Calculated properties

| formula | space group | case | theory | remark | result | lab value |
|---|---|---|---|---|---|---|
| TaMnPt₂ | P4/mmm | neutral Mn-on-Ta antisite, 32-atom cell, from the pure elements | r2SCAN meta-GGA | - | formation energy -0.37 eV | - |
| Sr2Cu | I4/mcm | (101) surface, 10.3 Å film | r2SCAN meta-GGA | doubtful: the cells may differ in a second way, such as a distortion that only some of them made, so their differences needn't come from the stated change | E_surf 0.39 J/m2 | - |
| Mn | I4̄3m | - | DFT (PBEsol) | doubtful | net spin magnetization integrated over the cell 1.822 Bohr magnetons; highest spin moment of any atom 2.492 Bohr magnetons | ordered moment = 0.5 μB (α (A12), for Mn, 24g1 site) |
| FrVTe₂ | C2/c | - | DFT (PBEsol) | - | magnetic moment 0.12 Bohr magnetons per atom | - |
| TiTa₅Al₂C₄ | P3̄m1 | - | r2SCAN meta-GGA | - | lattice parameter a 3.084 angstrom; c lattice constant 19.02 angstrom | - |
| A15 Mo₃Ge | - | Al replacing Ge, 12.5% Al | r²SCAN+rVV10 | - | density of states within about 0.4 eV of the Fermi energy 0.480 states/eV per atom | - |
| BaSe₂O₅ | C2/c | - | rVV10 | - | theoretical largest energy gap near the Fermi level 2.861 eV; theoretical energy gap between occupied and unoccupied states 2.861 eV | - |
| WC-type TaN | - | (112̄0) face, 7.3 Å film | DFT (PBEsol) | - | work function Φ 4.47 eV | TaN (phase not stated): work function = 4.3 eV (film, approximate, gate metal) |
| ScAuIn₅ | P4/mmm | Al replacing In (11-fold site), 1 in 20 | r²SCAN+rVV10 | - | substitution energy E_sub 0.12 eV | - |
| HfPdAu₂ | Pmmn | - | HISS | - | density of states within about 0.2 eV of the Fermi energy 0.283 states/eV per atom | - |
| WZnAl₂ | I4/mmm | Ga replacing Al, 1 in 18 | MACE-MPA-0 (machine-learned potential) | - | substitution energy E_sub 0.38 eV | - |
| MgCu₂GeTe₄ | I4̄2m | - | r2SCAN meta-GGA | - | lattice parameter a 6.168 angstrom; c lattice constant 11.96 angstrom | - |